ordered Sn₀.₅Ge₀.₂₅Si₀.₂₅ (Pmm2, no. 25), (001) in-plane biaxial strain of +2% by DFT (PBE) → cell volume per atom 29.8 A^3/atom
Cs2LiGaI6 (P4/mmm) by MACE-MPA-0 (machine-learned potential) → elastic tensor component C44 3.13 GPa
Li2TaNbO6 (R3), -1.6% uniaxial strain along [0001] by DFT (PBEsol) → mh* (harmonic average over directions) 1.971 m₀
Ba3P (P63/mcm), at 2 GPa by DFT (r2SCAN) → cell volume per atom 48.1 A^3/atom
GaAl3N4 (Pm), -3% uniaxial strain along [100] by PBE+D3(BJ) → conduction-band effective mass 0.28 m₀
platinum nickel silicide PtNi₃Si₄ (Pmc2₁, no. 26) by DFT (r2SCAN) → cell volume per atom 12.7 A^3/atom
anti-Ruddlesden-Popper Ca₄P₂O, (110) in-plane biaxial strain of +0.75% by DFT (PBE) → mh* (harmonic average over directions) 0.538 m₀
ScTaO4 (Cmmm), +0.8% biaxial strain in the (001) plane by DFT (PBEsol) → elastic strain energy 1.444 meV atom⁻¹, average in-plane stress (tensile positive) 2.766 GPa